- Cs₆F₂O₈STe (F4̄3m, No. 216): r2SCAN (remark: doubtful: the cell and its end members may not have kept one structure) energy of mixing from Cs3TeO4F and Cs3SO4F in the P-43m structure 7.327 meV/atom